DFT results

Compound & Symmetry & Functional & Bulk modulus B [GPa] \\
\hline
GaIn$_3$Rh$_4$Zr$_4$ & Imm2, No. 44 & PET-MAD-S 1.6 (machine-learned potential) & 122 \\
ordered Cd$_{0.5}$Zn$_{0.5}$Te & P3m1, No. 156 & r2SCAN meta-GGA & 44 \\
Ag4Zn & C2/m & MACE-MPA-0 (machine-learned potential) & 79 \\
TiWCu & P4/nmm & DFT (PBEsol) & 198 \\